Calculated properties

Formula  Symmetry  System  Theory  Remark  Result
gas-phase reaction BiH2(NH2) → BiH2 + NH2  -  -  a collision-limit estimate on ωB97M-V//PBE0-D3(BJ)  not checked against measurements  log10(k∞,max/s⁻¹) at 200 °C -6.0; log10(k∞,max/s⁻¹) at 300 °C -2.0; log10(k∞,max/s⁻¹) at 400 °C 0.9
Al3Pt2  P-3m1, No. 164  r2SCAN-relaxed structure  LAK + Boltzmann transport with a constant mean free path  the same calculation in r2SCAN missed its lab check  ordinary Hall coefficient R0 at 295 K in a weak field parallel to a (negative for electron-like carriers) 4.12 ×10⁻¹⁰ m³/C; ordinary part of the weak-field Hall coefficient at 295 K for H//c (RH < 0 if electron-like) 4.86 ×10⁻¹⁰ m³/C; ordinary ⟨RH⟩ (295 K, B → 0, orientation average) 4.37 ×10⁻¹⁰ m³/C
gas-phase dissociative electron attachment e⁻ + V(O)Me3 → V(O)Me2⁻ + CH3  -  -  B2GP-PLYP-D3(BJ)//ωB97X-D3(BJ)  not checked against measurements  thermochemical threshold Eth(0 K) 1.37 eV
gas-phase dissociation SiF3(Me-amd)⁻ → SiF3 + Me-amd⁻  -  Me-amd: N,N'-dimethylacetamidinato  ωB97M-V//ωB97X-D3(BJ)  not checked against measurements; the ion is at best metastable; a dipole-bound anion wouldn't show in this basis  dissociation energy at 0 K 3.03 eV
Al(MeCp)Cl adsorbed on Al/Sc-terminated Al3Sc(111)  -  -  rev-vdW-DF2  this method missed its lab check  ΔEf [Al(s), CH4(g), HCl(g), H2(g) reference] 3.79 eV
gaseous W(CO)4(PF3)⁺  -  doublet, cation of: tetracarbonyl(trifluorophosphine)tungsten  ωB97X-D3(BJ)  -  widest angle at tungsten between W–C and W–P bonds 179 deg
bixbyite indium(III) oxide  -  O-site P (P_O), charge +1, atom: In with 4 O at 2.09 to 2.18 Å and 1 P at 2.34 Å, 2.3 Å from the defect  r2SCAN  -  ground-state Bader charge of In 1.63 e; change in In Bader charge relative to the perfect crystal -0.30 e
the reaction C2H2* → 2 CH* on Rh(111) precovered with 4.0 C per nm²  -  1.01 nm² cell  RPBE//rev-vdW-DF2  the barrier may be far too high, as the top wasn't joined to the reactant; no saddle, as the path falls straight to the products  activation energy along the proposed path, from the adsorbed reactant 0.69 eV; proposed-path E_max relative to infinitely separated product adsorbates 0.95 eV
low-density a-InGaZnO4 (ρ = 5.24 g/cm³)  -  Ga atom (bonded to 4 O; 2.89 Å from the defect) at an O vacancy holding one H (charge +1; as H on metal; the missing O was bonded to 1 In, 1 Ga and 1 Zn; nearest metals Zn at 1.9 Å, In at 2.2 Å, Zn at 2.7 Å, Ga at 2.9 Å and In at 3.2 Å)  LAK on r2SCAN geometries  such values missed their lab check; a learned potential made the glass  ⁷¹Ga QCC (C_Q) 26.7 MHz
c-silicon  -  substitutional N impurity adjacent to a substitutional Pt impurity (N_Si–Pt_Si), charge 0, spin 1/2, about C1 symmetry, nucleus: Pt with 3 Si at 2.33 to 2.37 Å and 1 N at 2.48 Å, part of the defect and with the most spin  HSE06  this charge is never the stable one  Voronoi spin population of the atom 0.261 electrons; site-projected net spin of s character (PAW sphere) -0.001 electrons; l = 1 component of the spin population in the atom's PAW sphere 0.025 electrons; d contribution to the site's PAW-sphere spin magnetisation 0.090 electrons
4H-SiC  P63mc  Mo on Si's site, on the 2a site with 4 C neighbours at a mean 1.88 Å  HSE06  -  shortest Mo–C bond length, q = -1 2.05 Å; magnitude of the Mo displacement from its lattice site for defect charge -1 0.09 Å
hexagonal gallium(III) nitride  -  Ga-site P (P_Ga), charge state +2, free-carrier scattering neglected, defect concentration 1 × 10²⁰ cm⁻³  HSE06 (partly with r2SCAN force constants) + T-matrix and Boltzmann transport  the same calculation in r2SCAN missed its lab check on dopants that give free carriers; the defect's scattering is probably a little low  average rate of phonon scattering by defects at 1 THz 0.022 ns⁻¹; average rate of phonon scattering by defects at 1.5 THz 0.12 ns⁻¹; average rate of phonon scattering by defects at 2 THz 0.42 ns⁻¹; average rate of phonon scattering by defects at 3 THz 2.7 ns⁻¹; average rate of phonon scattering by defects at 4 THz 15 ns⁻¹; average rate of phonon scattering by defects at 6 THz 79 ns⁻¹